Calculated properties

[r2SCAN with a full core hole] InGaZnO4 (amorphous, quench rate = 270 K/ps), O atom (neighbours Ga at 1.79 Å (which has 4 O), Zn at 1.95 Å (5 O), Zn at 1.96 Å (4 O)), defect-free, melt-quenched sample 7, broadened by 1 eV, energy scale aligned to the experimental peak of ZnO (remark: not checked against measurements; a learned potential made the glass): O K-edge XANES peak height (absolute cross section, peak 1 of 2) = 1.03 Mb, O K-edge XAS peak cross-section (peak 2 of 2) = 0.65 Mb